Computed values

crystal	system	functional	remark	TS energy relative to separated reactants [eV]	surface reaction barrier starting from the adsorbed state [eV]
a-SiO2 with a surface OH coverage of 4.1 per nm²	reaction O-[C3H9Si]* + RuCp2 → O-Ru(C5H5)* + [C3H9Si]C5H5 (RuCp2 = bis(cyclopentadienyl)ruthenium) at a full inhibitor layer of (dimethylamino)trimethylsilane (bound by SiMe3(NMe2) + H* → SiC3H9* + C2H7N; 2.8 per nm²), less one molecule per cell,, surface cell area 1.45 nm²	optB88-vdW//r2SCAN+rVV10	not checked against measurements; a higher saddle may lie on the way; an unconfirmed saddle; one patch of a glass that a learned potential made; the slab has a lower form	2.96	3.86